Calculated properties

N-decorated (11-21)[1-100] symmetric tilt grain boundary in hcp Ru, GB solute coverage = 1.19 atoms nm⁻² by RPBE (remark: the same calculation in r2SCAN missed its lab check) → min. E_seg, E(most stable segregation site) − E(most stable site in bulk Ru) -0.52 eV